DFT results

Formula & Space group & Case & Functional & Theoretical VBM–CBM gap [eV] \\
\hline
Heusler LiPd2Si & - & - & r2SCAN & 0.00 \\
CsNaSe & P63/mmc, #194 & - & r2SCAN & 2.42 \\
BiGeTe3 & R3m, #160 & treated as non-magnetic & optB86b-vdW & 0.00 \\
LaGeSbO6 & P312, #149 & - & HSE06 & 5.61 \\
Sb(NH2)S & Immm, #71 & - & optB86b-vdW & 0.39 \\
HfZrSeS5 & Pm, #6 & - & HSE06 & 1.07 \\
LaAgCdP2 & P3m1, #156 & - & r2SCAN & 0.97 \\
LaYO2Te & P4/nmm, #129 & - & r2SCAN & 2.01 \\
GeBr2 & R-3m & - & HSE06 & 2.96 \\
Li2TiS3 & C2/c, #15 & - & r²SCAN+rVV10 & 0.56 \\
PbGeF4 & P4/nmm, #129 & - & HSE06 & 4.84 \\
InSCl & Pmmn & - & HSE06+D3 & 2.72 \\